SnZnAsP [Cc, monoclinic] / r2SCAN shifted to the HSE06 gap / refractive index at 589 nm (at 48° from a): 3.90 / refractive index at 589 nm (along b): 3.98 / refractive index at 589 nm (at 13° from c): 4.04
Au2Na3KAs2 [Pm, monoclinic] / r2SCAN shifted to the HSE06 gap / refractive index at 589 nm (along b): 2.10 / refractive index at 589 nm (at 37° from c): 2.93 / refractive index at 589 nm (at 50° from a): 4.13
NH4PH2S2 [Cmme, orthorhombic] / r2SCAN+rVV10 shifted to the HSE06 gap / refractive index at 589 nm (along a): 1.79 / refractive index at 589 nm (along b): 2.23 / refractive index at 589 nm (along c): 1.93
C9H9N3O4 [P-1, triclinic] / r2SCAN+rVV10 shifted to the HSE06 gap / refractive index at 589 nm (at 21° from a): 1.49 / refractive index at 589 nm (perpendicular to the ac plane): 1.80 / refractive index at 589 nm (at 20° from c): 1.84
Ga4SiO8 [C2/m] / r2SCAN shifted to the HSE06 gap / refractive index at 589 nm (at 59° from a): 1.80 / refractive index at 589 nm (at 23° from c): 1.83 / refractive index at 589 nm (along b): 1.84
Ba3Mo2O9 [R-3c] / r2SCAN shifted to the HSE06 gap / refractive index at 589 nm (across c): 2.22 / refractive index at 589 nm (along c): 2.09
HfY2S5 [Cmcm, orthorhombic] / r2SCAN+rVV10 shifted to the HSE06 gap / refractive index at 589 nm (along a): 2.48 / refractive index at 589 nm (along b): 2.53 / refractive index at 589 nm (along c): 2.60
BeAg2GeSe4 [I-4, tetragonal] / r2SCAN shifted to the HSE06 gap / refractive index at 589 nm (across c): 3.24 / refractive index at 589 nm (along c): 3.14
La2CaTe4 [P2/m, monoclinic] / r2SCAN+rVV10 shifted to the HSE06 gap / refractive index at 589 nm (at 53° from c): 3.15 / refractive index at 589 nm (along b): 3.23 / refractive index at 589 nm (at 34° from a): 3.64
NiZnP2O7 [P21/c, monoclinic] / r2SCAN+U shifted to the HSE06 gap / refractive index at 589 nm (nearly perpendicular to the ab plane): 1.70 / refractive index at 589 nm (at 8° from a): 1.72 / refractive index at 589 nm (along b): 1.73
Sc2Rb2As2O [I4/mmm, tetragonal] / r2SCAN+rVV10 shifted to the HSE06 gap / refractive index at 589 nm (across c): 2.91 / refractive index at 589 nm (along c): 3.61
C26H28Cl2CuN4O8 [P-1, triclinic] / r2SCAN+rVV10 shifted to the HSE06 gap / refractive index at 589 nm (at 23° from a): 1.58 / refractive index at 589 nm (at 52° from b): 1.82 / refractive index at 589 nm (at 24° from c): 1.85